Calculated properties

GFN1-xTB (tight binding) predicts that GeSi5 [P-3m1] (+2% strain along the [0001] axis, no transverse cell relaxation) has an electron effective mass of 0.34 m_e.
MGGAC predicts that C3H12AlN [R3m] (at 3 GPa) (remark: doubtful) has an electron effective mass of 1.65 m_e.
PBEsol gives Ga3K2 [I4/mmm] (remark: doubtful: the gap is so narrow that the bands may be inverted) an electron effective mass of 0.24 m_e.
PBEsol gives HOScSe [P2_1/m] an electron effective mass of 1.16 m_e.
r2SCAN gives C12H30I4N2 [C2/m] (at 3 GPa) an electron effective mass of 1.69 m_e.
PBEsol+D3(BJ) predicts that CsNa2SbSe4 [I-42m] (uniaxial [100] strain of -0.8%) has an electron effective mass of 0.38 m_e.
r2SCAN gives palmierite-type strontium orthovanadate (under biaxial strain of +2% in the (10-10) plane, other dimensions fixed) (remark: doubtful) an electron effective mass of 2.21 m_e.
PBEsol gives SiO2 (silica) [I4/m] (fixed GeO2 cell) an electron effective mass of 0.37 m_e. In experiments on SiO2 (amorphous), the electron mass is 0.5 m_e (film, tunnelling effective mass, thermally grown thin oxide, Fowler-Nordheim tunnelling).
r2SCAN+rVV10 predicts that FeGeO2 [Cm] has an electron effective mass of 4.59 m_e.
r2SCAN predicts that CdCl6Si [R-3] has an electron effective mass of 0.50 m_e.
revTPSS predicts that Na2TeO4 [Cmcm] has an electron effective mass of 0.53 m_e.
PBEsol gives As3Be4Cs [P4/mmm] an electron effective mass of 0.35 m_e.